Computed values

A15 AlNb3 (space group Pm-3n), Mg atom occupying a Nb lattice site, on 1 of 24 sublattice sites
functional: HSE
substitutional energy: 0.14 eV

Ti4NiCo (space group P4/mmm)
functional: PBEsol+DMFT
largest paramagnetic-state d-shell local moment at long times: 0.324 μB
max. d-shell μ_inst: 1.661 μB
effective mass enhancement: 1.334

InGaAs2 (space group C222), neutral In-on-As antisite (site 2 of 2), 24-atom cell
functional: rVV10
calculated energy gap between occupied and unoccupied states: 0.000 eV

PdPt3LaB (space group P-31m)
functional: r²SCAN
DOS near E_F (about ±0.4 eV): 0.322 states/eV per atom

Pd4Cu5 (space group Immm), neutral Cu-on-Pd antisite, 27-atom cell
functional: GGA-PBEsol
DOS near E_F (about ±0.4 eV): 0.530 states/eV per atom

Au4Nb (space group I4/m)
functional: OFR2
DOS near E_F (about ±0.2 eV): 0.891 states/eV per atom

UAl3 (space group Pm-3m), (111) surface, 9.7 Å film
functional: MS-PBEl
remark: not the ground state; doubtful: it includes the strain energy of another functional's geometry
surface energy per unit area: 1.62 J m⁻²

MgZr3 (space group Pmmn)
functional: r²SCAN
DOS near E_F (about ±0.4 eV): 1.020 states/eV per atom

Mo2NbTa (space group Cmm2), (010) slab, film thickness 9.2 Å
functional: rev-vdW-DF2
work function φ: 4.82 eV

RbLaMo2O8 (space group P4/nnc), neutral Mo vacancy, 24-atom cell, from the pure elements
functional: GGA-PBEsol
E_f: 11.37 eV

PtPdGe (space group P4/nmm)
functional: GGA-PBEsol
DOS near E_F (about ±0.4 eV): 0.186 states/eV per atom

FeMn3Hf2 (space group P6_3/mmc)
functional: PET-OMat-S (machine-learned potential)
bulk modulus B_0: 160 GPa